Computed values

Crystal	Case	Functional	Remark	¹⁷O QCC (C_Q) [MHz]	Quadrupole asymmetry parameter η
amorphous InGaZnO$_{4}$ with a low mass density of 4.75 g cm⁻³	O atom (bonded to 1 In and 2 Ga at 1.82 to 2.09 Å) (the lower in coupling of 2 such), quenched structure 3, no defects	DFT-r2SCAN	such values missed their lab check; a learned potential made the glass	3.82	0.44